Calculated properties

Li$_{3}$Ni$_{4}$SbO$_{8}$ [C2/m, No. 12] by r2SCAN+U -> largest atomic moment 1.68 μB, magnetisation 0.31 T, lead of parallel spins over the best other order -49 meV per magnetic atom
Ni$_{5}$Ir [C2/m, No. 12] by r2SCAN -> largest atomic moment 0.92 μB, magnetisation 0.84 T, size of the spin polarisation at Fermi level 71 %, lead of parallel spins over the best other order 55 meV per magnetic atom
Sc$_{2}$In$_{3}$ [P4/m, No. 83] by r2SCAN (remark: the magnetic order is undecided) -> largest atomic moment 0.11 μB, magnetisation 0.03 T, size of the spin polarisation at Fermi level 14 %, lead of parallel spins over the best other order 1 meV per magnetic atom
LaMnSbO$_{6}$ [P312, No. 149] by r2SCAN (remark: the magnetic order is undecided) -> largest atomic moment 2.52 μB, magnetisation 0.29 T, lead of parallel spins over the best other order -4 meV per magnetic atom
La$_{2}$Co$_{2}$Ge$_{2}$N [C2/m, No. 12] by r2SCAN (remark: the magnetic order is undecided) -> largest atomic moment 1.09 μB, magnetisation 0.22 T, size of the spin polarisation at Fermi level 19 %, lead of parallel spins over the best other order 4 meV per magnetic atom
perovskite rubidium manganese fluoride by r2SCAN+rVV10 -> largest atomic moment 4.20 μB, magnetisation 0.00 T, lead of parallel spins over the best other order -49 meV per magnetic atom
Sc$_{12}$Co$_{6}$Sn [Im-3, No. 204] by r2SCAN -> largest atomic moment 0.70 μB, magnetisation 0.01 T, size of the spin polarisation at Fermi level 15 %, lead of parallel spins over the best other order 6 meV per magnetic atom
Zr4Co2In3Sn2 [P2/m] by r2SCAN -> largest atomic moment 1.28 μB, magnetisation 0.00 T, size of the spin polarisation at Fermi level 0.00 %, lead of parallel spins over the best other order -58 meV per magnetic atom
CaRuO3 [Pnma] by r2SCAN -> largest atomic moment 1.13 μB, magnetisation 0.41 T, size of the spin polarisation at Fermi level 100 %, lead of parallel spins over the best other order 35 meV per magnetic atom
Sr$_{4}$Ru$_{3}$O$_{12}$ [Pmn2$_{1}$, No. 31] by r2SCAN -> largest atomic moment 1.33 μB, magnetisation 0.11 T, size of the spin polarisation at Fermi level 66 %, lead of parallel spins over the best other order -60 meV per magnetic atom
Ca$_{8}$N$_{5}$ [F-43m, No. 216] by r2SCAN (remark: the magnetic order is undecided) -> largest atomic moment 0.15 μB, magnetisation 0.04 T
VW$_{2}$B$_{4}$ [Immm, No. 71] by r2SCAN -> largest atomic moment 0.46 μB, magnetisation 0.00 T, size of the spin polarisation at Fermi level 0.00 %, lead of parallel spins over the best other order -9 meV per magnetic atom
PbCuF$_{6}$ [P-1, No. 2] by r2SCAN+U -> largest atomic moment 0.82 μB, magnetisation 0.00 T, lead of parallel spins over the best other order -1 meV per magnetic atom
Li3NiFe4O8 [P1] by r2SCAN+U -> largest atomic moment 3.91 μB, magnetisation 0.00 T, lead of parallel spins over the best other order -122 meV per magnetic atom
Fe$_{9}$Ga$_{7}$O$_{24}$ [P1, No. 1] by r2SCAN+U -> largest atomic moment 3.92 μB, magnetisation 0.00 T, lead of parallel spins over the best other order -141 meV per magnetic atom
SrNi$_{2}$F$_{6}$ [P-31m, No. 162] by r2SCAN+U (remark: the magnetic order is undecided) -> largest atomic moment 1.75 μB, magnetisation 0.37 T, lead of parallel spins over the best other order 0.0 meV per magnetic atom
Zr5Co4Ni [P4/mmm] by r2SCAN -> largest atomic moment 1.54 μB, magnetisation 0.00 T, size of the spin polarisation at Fermi level 0.00 %, lead of parallel spins over the best other order -7 meV per magnetic atom
barium manganese fluoride [Cmc2$_{1}$, No. 36] by r2SCAN+U -> largest atomic moment 4.20 μB, magnetisation 0.00 T, lead of parallel spins over the best other order -15 meV per magnetic atom [measured: ordered moment = 4.8 μB (for Mn, neutron diffraction)]
BiCo$_{2}$O$_{6}$ [P-31m, No. 162] by HSE06 (remark: the magnetic order is undecided) -> largest atomic moment 0.94 μB, magnetisation 0.00 T, lead of parallel spins over the best other order 0.0 meV per magnetic atom
EuCd$_{2}$I$_{6}$ [R-3m, No. 166] by r2SCAN+rVV10 (remark: the magnetic order is undecided) -> largest atomic moment 6.90 μB, magnetisation 0.24 T, lead of parallel spins over the best other order 0.0 meV per magnetic atom
Ni$_{2}$Mn$_{3}$O$_{8}$ [C2/m, No. 12] by r2SCAN+U -> largest atomic moment 2.59 μB, magnetisation 0.45 T, lead of parallel spins over the best other order -53 meV per magnetic atom
Li$_{2}$VF$_{6}$ [P4$_{2}$/mnm, No. 136] by r2SCAN (remark: the magnetic order is undecided) -> largest atomic moment 0.77 μB, magnetisation 0.13 T, lead of parallel spins over the best other order 0.0 meV per magnetic atom
Ag$_{2}$Cu$_{2}$O$_{3}$ [I4$_{1}$/amd, No. 141] by r2SCAN+U -> largest atomic moment 0.63 μB, magnetisation 0.00 T, lead of parallel spins over the best other order -27 meV per magnetic atom
HfMn [Fd-3m, No. 227] by r2SCAN (remark: the magnetic order is undecided) -> largest atomic moment 3.18 μB, magnetisation 0.00 T, size of the spin polarisation at Fermi level 2 %
NaCuNiSnO4 [P2/m] by r2SCAN -> largest atomic moment 1.63 μB, magnetisation 0.00 T, lead of parallel spins over the best other order -6 meV per magnetic atom
Mg$_{7}$NiO$_{8}$ [P4/mmm, No. 123] by r2SCAN+U -> largest atomic moment 1.66 μB, magnetisation 0.00 T, lead of parallel spins over the best other order -94 meV per magnetic atom
Gd2Mo3O12 [P-421m] by r2SCAN (remark: the magnetic order is undecided) -> largest atomic moment 6.86 μB, magnetisation 0.00 T, lead of parallel spins over the best other order 0.0 meV per magnetic atom
GdAu [Pm-3m, No. 221] by r2SCAN -> largest atomic moment 7.18 μB, magnetisation 0.00 T, size of the spin polarisation at Fermi level 0.00 %, lead of parallel spins over the best other order -29 meV per magnetic atom
CsMgVF$_{6}$ [Imma, No. 74] by r2SCAN+U -> largest atomic moment 1.52 μB, magnetisation 0.00 T, lead of parallel spins over the best other order -1 meV per magnetic atom
B2 yttrium monosulfide by r2SCAN -> largest atomic moment 0.37 μB, magnetisation 0.20 T, size of the spin polarisation at Fermi level 5 %, lead of parallel spins over the best other order 7 meV per magnetic atom
Ce2Co15Al2 [R-3m] by r2SCAN -> largest atomic moment 1.83 μB, magnetisation 1.02 T, size of the spin polarisation at Fermi level 52 %
CrSnAsO$_{6}$ [P-31c, No. 163] by r2SCAN+U -> largest atomic moment 2.38 μB, magnetisation 0.00 T, lead of parallel spins over the best other order -6 meV per magnetic atom